DFT results

Compound & Case & Functional & Remark & log10 of the rate constant from the adsorbed state in s⁻¹ at 250 °C \\
\hline
amorphous SiO2 with 4.1 OH per nm² & reaction [C2H3O2]* + Zr(NMe2)4 → NMe2* + [C2H3O2]Zr(NMe2)3 (Zr(NMe2)4 = tetrakis(dimethylamido)zirconium) at a full inhibitor layer of acetic acid (bound by AcOH + OH* → C2H3O2* + H2O; 3.4 per nm²), less one molecule per cell,, 1.45 nm² cell, gas at 10 Pa & transition-state theory on HSE06-D3(BJ)//r2SCAN+rVV10 & not checked against measurements; an unconfirmed saddle; one patch of a glass that a learned potential made; the slab has a lower form; with estimated vibrations & 9.3 \\
amorphous Si$_{3}$N$_{4}$ with 4.3 NH$_{2}$ and 4.3 NH per 100 Å² of surface & reaction Mo(CO)6 → MoC6O6(NH2)* (in which the surface's Si-N bond parts, with what it took from the surface in brackets) at a full inhibitor layer of butanoic acid (bound by nPrCOOH + NH2* → C4H7O2* + NH3; 4.3 per nm²), 1.16 nm² cell, gas at 10 Pa & transition-state theory on optB88-vdW//r2SCAN+rVV10 & not checked against measurements; an unconfirmed saddle; its edge-sharing tetrahedra may be unusually reactive; one patch of a glass that a learned potential made; the slab has a lower form; with estimated vibrations & -11.1 \\